Q: What does PBEsol on HSE06 geometries give for interstitial H (charge +1; 1.3 Å into the Si from the interface; nearest its centre are H at 0.0 Å, Si at 1.6 Å and Si at 1.6 Å) in a stack of Si(001) with an overlayer of Si4O5N2 (remark: atoms' shifts narrowly missed their lab check; one small model of the interface)?
A: The initial-state Si 2p binding-energy shift caused by the defect (one atom 3.3 Å from the defect's centre, the higher in value of 2 sorts there) is 0.49 eV, the initial-state Si 2p binding-energy shift caused by the defect (one atom 3.4 Å from the defect's centre) is 0.46 eV, the initial-state Si 2p binding-energy shift caused by the defect (one atom 3.7 Å from the defect's centre) is 0.46 eV, the initial-state O 1s binding-energy shift caused by the defect (one atom 4.0 Å from the defect's centre, the lower in value of 2 sorts there) is 0.27 eV, the initial-state O 1s binding-energy shift caused by the defect (one atom 4.0 Å from the defect's centre, the higher in value of 2 sorts there) is 0.37 eV and the initial-state Si 2p binding-energy shift caused by the defect (one atom 4.0 Å from the defect's centre) is 0.37 eV.

Task: estimate the PBEsol on HSE06 geometries result for a Si dangling bond (backed by three C) (charge +1; 0.6 Å into the 4H-SiC from the interface; nearest its centre are Si at 0.0 Å, O at 1.8 Å and C at 1.8 Å) in a stack of SiO2/4H-SiC(1-100) (remark: atoms' shifts narrowly missed their lab check; one small model of the interface).
Answer: initial-state Si 2p binding-energy shift caused by the defect (one atom 0.0 Å from the defect's centre) 1.90 eV, initial-state O 1s binding-energy shift caused by the defect (one atom 1.8 Å from the defect's centre) 2.81 eV, initial-state C 1s binding-energy shift caused by the defect (mean over 2 atoms 1.8 Å from the defect's centre, the lower in value of 2 sorts there) 0.88 eV, initial-state C 1s binding-energy shift caused by the defect (one atom 1.8 Å from the defect's centre, the higher in value of 2 sorts there) 0.97 eV, initial-state Si 2p binding-energy shift caused by the defect (mean over 2 atoms 2.8 Å from the defect's centre) 0.64 eV and initial-state Si 2p binding-energy shift caused by the defect (one atom 3.0 Å from the defect's centre) 0.60 eV